{"formula": "GaN", "case": "hafnium on the gallium site (Hf_Ga), charge state +1, free-carrier scattering neglected, defect concentration 1 × 10²⁰ cm⁻³", "xc": "r2SCAN + T-matrix and Boltzmann transport", "remark": "this method missed its lab check on dopants that give free carriers; the defect's scattering is probably a little low", "κ_lat perpendicular to c at room temperature [W/m-K]": 107, "lattice thermal conductivity along the c axis at room temperature [W/m-K]": 103}
{"formula": "gas-phase reaction GaF3(NMe3) → GaF3 + NMe3", "xc": "r2SCAN-D4//PBE0-D3(BJ)", "remark": "this method missed its lab check", "bond dissociation enthalpy (BDE) at 298 K [kJ/mol]": 183.1}
{"formula": "Ge-substituted anatase TiO2 (7 Ge on Ti sites per 8 formula units)", "case": "single SQS, zero stress, space group P-42m, ideal anatase axes with a ≤ b", "xc": "DFT-PBEsol", "remark": "the same calculation in r2SCAN+rVV10 missed its lab check", "soft-mode frequency along the a axis [cm⁻¹]": 298, "soft-mode frequency ω_s in the b direction [cm⁻¹]": 298, "soft phonon frequency for polarization along c [cm⁻¹]": 483, "soft-mode fraction of the ionic dielectric tensor component ε_ion,aa": 0.62, "soft-mode fraction of the ionic dielectric constant along b": 0.62, "soft-mode fraction of the ionic dielectric constant along c": 0.85}
{"formula": "rupture of the Si–O linkage of Si(OSiH3)(OH)2-OSiH3 (a molecular model of SiO2) on attack by HF together with H3PO4 in water", "case": "explicit solvation by 3 extra waters, 1 molar etchant in preassociated form, associative channel", "xc": "PBE0-D3(BJ)/SMD//B3LYP-D4", "remark": "this method missed its lab check", "Gibbs free energy of activation ΔG‡ at 25 °C for the greatest climb from the reactants or any previously reached minimum [kJ/mol]": 64.3, "log10 of the reaction rate per bond in 1/s from the Eyring equation at 25 °C with the preassociated etchant complex at 1 M": 1.5}